Computed values

amorphous HfO2 with 6.7 OH per nm², reaction O-H* + Y(MeCp)3 → O-Y(MeCp)2* + MeCpH (Y(MeCp)3 = tris(methylcyclopentadienyl)yttrium) at a full inhibitor layer of butanethiol (bound by BuSH + OH* → C4H9S* + H2O; 3.3 per nm²), less one molecule per cell,, 1.19 nm² cell, gas at 10 Pa | transition-state theory on rev-vdW-DF2//r2SCAN+rVV10 (remark: not checked against measurements; an unconfirmed saddle; one patch of a glass that a learned potential made; with estimated vibrations) | Arrhenius activation energy of the reaction from the adsorbed state (250 °C) 0.77 eV | log10 of the rate constant of the reaction from the adsorbed state in s⁻¹ (250 °C) 5.7 | log10 of the reverse rate constant in s⁻¹ (250 °C) 7.6 | log10 of the reaction probability per collision (250 °C) -2.5
methylated amorphous SiO2 (a model of SiOCH), with 2.8 Si-CH3 and 1.4 OH per nm², (1,3-cyclohexadiene)(methylcyclopentadienyl)iridium adsorbed on a full inhibitor layer of (dimethylamino)trimethylsilane (bound by SiMe3(NMe2) + H* → SiC3H9* + C2H7N; 0.7 per nm²), 1.45 nm² cell | transition-state theory on HSE06-D3(BJ)//r2SCAN+rVV10 (remark: not checked against measurements; one patch of a glass that a learned potential made; the slab may have a lower form; with estimated vibrations) | Arrhenius activation energy of molecular desorption (250 °C) 0.67 eV | log10 of the rate constant of molecular desorption in s⁻¹ (150 °C) 10.2 | log10 of the rate constant of molecular desorption in s⁻¹ (250 °C) 11.8 | log10 of the rate constant of molecular desorption in s⁻¹ (350 °C) 12.8
bare TiN(100), trimethylgallium adsorbed on a full inhibitor layer of aniline (bound by aniline → C6H6N* + ½ H2; 4.5 per nm²), 1.78 nm² cell | r2SCAN+rVV10 | shortest distance from the molecule's Ga to an inhibitor's C 2.86 Å | height of the precursor's Ga above the undisturbed layer's top heavy atom 2.3 Å | net Bader charge of the adsorbed molecule -0.03 e
clean W(110), reaction Hf(NMe2)4 → Hf(NMe2)3* + NMe2* (Hf(NMe2)4 = tetrakis(dimethylamido)hafnium) at a full inhibitor layer of benzoic acid (bound by PhCOOH → C7H5O2* + ½ H2; 2.0 per nm²), 1.48 nm² surface unit cell, gas-phase pressure of 10 Pa | transition-state theory on rev-vdW-DF2//r2SCAN+rVV10 (remark: not checked against measurements; the inhibitors move aside, over an unknown barrier; with estimated vibrations) | log10 of the rate constant of the reaction from the adsorbed state in s⁻¹ (250 °C) -13.6